DFT results

## MoSSe, 2D form
r2SCAN+rVV10 results
remark: doubtful
ionization potential: 6.22 eV